At the r2SCAN+rVV10 with HSE06 band edges level, a substitutional manganese impurity at the bismuth site in bismuth telluride iodide (BiTeI) (P21/m) shows an acceptor level (-1/0) above Ev of 0.56 eV and an acceptor level (-1/0) below Ec of 1.17 eV.